Simulation summary

CsTlPb2Sb2 in P-3m1 by HSE06 hybrid DFT → calculated Eg^SOC 0.00 eV